Computed values

[RPBE//rev-vdW-DF2] dissociation of adsorbed CH₃C(O)CC(CH₃)O into adsorbed CH₃C(O)CC(CH₂)O and H on Mo(110): activation barrier from the adsorbed reactant = 0.84 eV
[rev-vdW-DF2] reaction Ru(dmbd)* → Ru* + dmbd* on Ru(0001), dmbd: 2,3-dimethylbutadiene (remark: this method missed its lab check; DFT didn't follow the whole path): activation barrier from the adsorbed reactant = 0.74 eV
[rev-vdW-DF2] reaction Ir(cod)* → Ir* + cod* on Ir(211), cod: 1,5-cyclooctadiene (remark: this method missed its lab check; only an estimate, as no saddle converged): activation barrier from the adsorbed reactant = 1.33 eV
[rev-vdW-DF2] dissociation of adsorbed CHOH into adsorbed COH and H on Rh(111) (remark: this method missed its lab check): activation barrier from the adsorbed reactant = 0.03 eV